* tetragonal WSi2 [#139], molybdenum hopping between interstitial positions: optB86b-vdW on r2SCAN geometries (remark: not checked against measurements) E_m in the (001) plane 1.37 eV, upper bound on the migration barrier for three-dimensional diffusion 2.31 eV
* an N dangling bond (backed by three Ga) near the interface of Al2SiO5 on GaN(0001), 1.1 Å into the GaN from interface 2, the N face, (000-1), of GaN against Al2SiO5, total charge 0, reaction: among the atoms of N• + H2, a step that breaks N-H and forms N-H: r2SCAN+rVV10 (remark: one path at one site in one model; a more direct path may be much lower; not checked against measurements) ΔE_TS vs. DB⁰ + H2(g) 0.72 eV
* non-crystalline InGaZnO4 bearing 6.9 surface OH groups per nm², reaction O-H* + AlMe2(OiPr) → O-AlMe(OiPr)* + CH4 (first ligand exchange), computational cell spanning 1.16 nm^2: HSE06-D3(BJ)//r2SCAN+rVV10 (remark: r2SCAN+rVV10 missed its lab check on barriers; one patch of a glass that a learned potential made; the saddle covers only part of the step) barrier height ΔE‡ referenced to the adsorbed reactant state 0.91 eV, energy of the transition state with respect to the infinitely separated reactants -1.99 eV, reverse barrier height measured from the adsorbed product state 1.81 eV
* solid Pt(acac)2, molecular crystal, space group P-1, 1 formula unit per primitive cell: r2SCAN+rVV10//rev-vdW-DF2 (remark: the same calculation in rev-vdW-DF2 missed its lab check on differences between like compounds; melting and decomposition are ignored) log₁₀[p_vap(25 °C)/Pa] -6.7, log₁₀[p_vap(125 °C)/Pa] -0.9, log₁₀[p_vap(175 °C)/Pa] 1.1, log₁₀[p_vap(225 °C)/Pa] 2.6, equilibrium sublimation temperature at p = 1 Torr 482 K
* a-InGaZnO (In:Ga:Zn = 1:1:2), H atom (of a hydroxyl; nearest O at 0.991 and 1.62 Å; its O has Zn at 1.93 Å (which has 4 O), Ga at 1.99 Å (5 O)) at interstitial H (charge -1; as a hydroxyl; nearest metals Zn at 2.3 Å, Zn at 2.3 Å, Ga at 2.5 Å, Ga at 2.8 Å and In at 3.0 Å): HSE06 on r2SCAN geometries (remark: such values missed their lab check, which had only other elements; a learned potential made the glass; metals trap two of the electrons, and in HSE06 such forms are almost never as stable as charge +1) NQCC C_Q for ²H 0.208 MHz, EFG asymmetry parameter η 0.05
* clean m-HfO2(-111), etch step *HfCl + HCl(g) → *HfCl-Cl + H (on 1 O) (HCl splitting its H-Cl bond; once the site has reacted with 1 HCl), in-plane supercell area: 1.31 nm2: ωB97M-V//r2SCAN+rVV10 (remark: not checked against measurements; a higher saddle may lie on the way; a lower path may exist; other bonds change too; the product isn't quite the equation's; the saddle covers only a later part of the step; the saddle covers only part of the step) reverse activation barrier, E_a,rev 0.29 eV
* methylated a-SiO2 representing SiOCH, with surface densities of 2.8 nm⁻² for Si-CH3 and 1.4 nm⁻² for OH, reaction O-H* + TiI4 → O-TiI3* + HI, 1.45 nm² periodic slab model: r2SCAN+rVV10 (remark: this method missed its lab check on barriers; one patch of a glass that a learned potential made; the slab may have a lower form) transition-state energy relative to the adsorbed state 0.50 eV, apparent activation energy relative to the separated reactants -0.10 eV
* CH2NH(ads) on Ru(10-11): rev-vdW-DF2 ΔZPE_ads 0.01 eV, net Bader charge of the adsorbate -0.54 e, ΔWF on adsorption, 0.93 nm² per adsorbate -0.64 eV, highest-frequency harmonic mode of the adsorbate 3349 cm-1
* clean Si(001)-2×1, reaction SiHCl(g) → SiHCl* (addition to dangling bonds; the Si atom bridges the two sites) at the two atoms of one dimer (bare Si and bare Si), 2.36 nm² cell: r2SCAN+rVV10 d_Si–Si in the final state (FS), shorter of two bonds formed 2.32 angstrom, newly formed Si–Si bond length in the product (longer of two) 2.32 angstrom
* a-InGaZnO (In:Ga:Zn = 5:1:6), Ga atom (neighbours O at 1.80, 1.82 and 1.86 Å; nearest metal Zn at 3.03 Å; 1.72 Å from the defect) with the most spin in its sphere at an O vacancy (charge +1; the missing O was bonded to 1 In, 1 Ga and 2 Zn; nearest metals Ga at 1.7 Å, Zn at 1.8 Å, Zn at 2.0 Å, In at 2.6 Å and Zn at 3.3 Å): r2SCAN (remark: a learned potential made the glass; this form is never the stable one in HSE06) s-orbital spin population in the atom's PAW sphere 0.031 electrons, p-projected spin density integrated over the atomic PAW sphere 0.063 electrons, l = 2 spin population in the atom's PAW augmentation sphere 0.013 electrons
* dissociation of adsorbed SiH2CH3 into adsorbed SiHCH3 and H on the Co/Si-terminated CoSi2(110) surface: harmonic transition-state theory on r2SCAN+rVV10//rev-vdW-DF2 (remark: the same calculation in rev-vdW-DF2 missed its lab check on barriers) 200 °C forward rate constant, log10(k/s⁻¹) 11.6, 300 °C forward rate constant, log10(k/s⁻¹) 11.9, 400 °C forward rate constant, log10(k/s⁻¹) 12.2, log10 of the reverse rate coefficient in s⁻¹ per surface site at 300 °C, for unit coverages of the reacting species 10.3
* gas-phase reaction CH3NCCH2 → CH2CN + CH3: a collision-limit estimate on CCSD(T)//PBE0-D3(BJ) with Lindemann falloff (remark: not checked against measurements) lg(k_upper / s⁻¹) at 300 °C, 100 Pa of N2 -3.4
* one Cu atom on free-standing monolayer 1T-TiS2 with one S vacancy in the upper face, where it lands from above: r2SCAN+rVV10 atoms-in-molecules (AIM) charge on Cu 0.36 e, Hirshfeld atomic spin moment, Cu 0.04 μ_B, total spin moment of the cell 3 μ_B, shortest Cu-S distance 2.15 angstrom, shortest Cu-Ti distance 2.65 angstrom
* (10-14) surface of CoCl2, reaction Co* + Cl* + H(Me2amd)(g) → Co(Me2amd)* + HCl(g) (Me2amd = N,N'-dimethylacetamidinate) at a top Co atom (originally bonded to 5 Cl), in-plane supercell area: 1.49 nm2: HSE06-D3(BJ)//r2SCAN+rVV10 (remark: not checked against measurements; another spin state is close in energy) energy change on ligand uptake 0.27 eV
* Al(C2H5)F2* on Al/Co-terminated CoAl(110): detailed balance with unit sticking on r2SCAN+rVV10//rev-vdW-DF2 (remark: the same calculation in rev-vdW-DF2 missed its lab check on binding energies; the slab's lower magnetic state isn't used) lg(k_des/s⁻¹) at T = 200 °C -2.1, lg(k_des/s⁻¹) at T = 300 °C 1.4, lg(k_des/s⁻¹) at T = 400 °C 3.8
* RuAl (CsCl prototype), Σ5 (310)[001] symmetric tilt GB, Cl on Al site, one solute per 0.84 nm² of boundary area: r2SCAN (remark: not checked against measurements) change in Griffith work of interfacial separation per solute atom (Rice-Wang, negative if embrittling), solute at the energetically preferred site on either fracture surface -2.89 eV, ΔW_sep per unit area with the solute on its preferred fracture surface, at the most stable site -0.55 J m-2, energy to transfer the solute from a substitutional site in bulk RuAl to its most stable site on either fracture surface -4.72 eV
* the gas-phase reaction cyclo[CH2CH2CH2CH2CH2CH2CHCH] → cyclo[CH2CH2CH2CH2CHCHCHCH] + H2: r2SCAN-D4//PBE0-D3(BJ) (remark: not checked against measurements) reaction enthalpy Δ_rH at T = 298 K 88.2 kJ/mol
* bond scission of adsorbed AlHCl that gives AlCl* and H* on rhodium (111): optB88-vdW//rev-vdW-DF2 (remark: the same calculation in rev-vdW-DF2 missed its lab check; a bond is so stretched that an adsorbate may be little more than its pieces) activation energy (E_a) relative to the adsorbed reactant state 0.03 eV
* amorphous Si3N4 with 4.3 NH2 and 4.3 NH per nm², reaction [C2H3O2]* + Hf(MeCp)2Me2 → Me* + [C2H3O2]Hf(MeCp)2Me (Hf(MeCp)2Me2 = dimethylbis(methylcyclopentadienyl)hafnium) at a full inhibitor layer of acetic acid (bound by AcOH + NH2* → C2H3O2* + NH3; 4.3 per nm²), less one molecule per cell,, 1.16 nm² cell, gas at 10 Pa: transition-state theory on HSE06-D3(BJ)//r2SCAN+rVV10 (remark: not checked against measurements; from a constrained structure, not a true saddle; its edge-sharing tetrahedra may be unusually reactive; one patch of a glass that a learned potential made; the slab has a lower form; with estimated vibrations) common logarithm of the rate coefficient for the reverse process (per second) at 250 °C -10.8, log10 of the reaction probability at 250 °C -15.3
* bare Co(0001), Si atom (in C6H18N3Si; bonded to 3 N, and to 3 Co of the surface) of reacted SiH(NMe2)3 (split into C6H18N3Si (on Co) and H (on Co)), coverage 1.19 per nm²: r2SCAN+rVV10 (remark: other products may be lower) distance from Si to its nearest bonded N neighbour 1.74 angstrom, largest bond length d(Si–N) 1.82 angstrom, shortest Si–Co_surf bond distance 2.31 angstrom, max. Si-Co bond length (adsorbate-substrate) 2.57 angstrom, height relative to the topmost heavy atom of the surface before adsorption 2.1 angstrom
* wurtzite Al0.75Sc0.25N with Gd on 4.17% of the cation sites, stress-free, one quasi-random Al34Sc12Gd2N48 cell: r2SCAN ε_11^S (static, ⊥ c) 9.50, low-frequency dielectric constant for E ∥ c, clamped cell 12.52
* wurtzite ZnO doped with 50% Ca on the cation sites, zero external stress, single Zn24Ca24O48 SQS cell, concerted ferroelectric switching via layered hexagonal geometry: LDA (remark: not checked against measurements) polarisation switching barrier 19.8 meV per formula unit, energy difference between the reversed and initial states at fixed dopant positions 2.3 meV per formula unit, spontaneous polarisation along c, taken as half the switched charge 36.0 μC/cm2
* neutral complex [Pb(C6H4O2)(H2O)2] in water, distorted seesaw, singlet, ligand bound by 2 phenolic O; ligand, in any protonation state: catecholate: B3LYP-D4/C-PCM with no outer waters bond length from Pb to the ligand's phenolic O 2.272 Å, Pb–O(water) bond distance 2.705 angstrom
* electron-induced loss of a singly charged bromine cation from gas-phase SbBr2(NH2) leaving neutral SbBr(NH2) and 2 free electrons: B2GP-PLYP-D3(BJ)//ωB97X-D3(BJ) (remark: not checked against measurements) thermodynamic energy threshold E_thr at 0 K 14.55 eV